Compound & Symmetry & Theory & Volume [Å³/atom] \\
\hline
MoVB$_4$ & Pmmm, no. 47 & GGA-PBEsol & 8.2 \\